According to ωB97M(2)//PBE0-D3(BJ), the gas-phase reaction SiH3Cl → SiH3 + Cl has a BDE_298 of 455.4 kJ mol⁻¹.